{"compound": "bare Co(0001)", "system": "surface Co atom (bonded to 9 Co, and to 2 C and Mo of the adsorbate; 0.3 Å above the adsorbate-free surface's top heavy atom) beside intact adsorbed Mo(C6H6)2, coverage 1.19 per nm²", "method": "RPBE ΔSCF on r²SCAN+rVV10 geometries", "remark": "its lab check passed, but had no case like this; partly dissociated, with a bond stretched by over 18%; about the mean of a spin-split line", "ΔBE(Co 2p3/2) vs. the substrate peak [eV]": -0.12}